Calculated properties

| Formula | Case | Functional | Calculated band gap [eV] | measured |
|---|---|---|---|---|
| 1T-SnS2 | two-dimensional crystal, 4-layer slab | HSE06@PBE | 2.18 | SnS2 (P-3m1): band gap = 2.27 eV (monolayer) |